Calculated properties

Within HSE06 hybrid DFT, CuNbO3 (space group P-1) (remark: doubtful: it includes the strain energy of another functional's geometry) is found to have an enthalpy of formation of -2.0 eV atom⁻¹.

Ba3In2As2P2 (space group Cm) was studied in DFT-LDA (remark: doubtful: it includes the strain energy of another functional's geometry), where its enthalpy of formation equals -0.9 eV atom⁻¹.

ZrNbSn2Se8 (space group Pm) was studied in rev-vdW-DF2, where its enthalpy of formation equals -0.7 eV atom⁻¹.

Within HSE06 hybrid DFT, CdHgZnS3 (space group P21) is found to have an enthalpy of formation of -0.7 eV atom⁻¹.

Within HSE06 hybrid DFT, Ta4Cu3 (space group P6/mmm) is found to have an enthalpy of formation of 0.1 eV atom⁻¹.

pyrochlore Sc2Si2O7 (space group Fd-3m) was studied in WC, where its enthalpy of formation equals -3.2 eV atom⁻¹.

Within r2SCAN meta-GGA, Zr10Ga6C (space group P-31m) is found to have an enthalpy of formation of -0.7 eV atom⁻¹.

SrPt2As2 (space group P21/c) was studied in DFT (PBEsol), where its enthalpy of formation equals -0.8 eV atom⁻¹.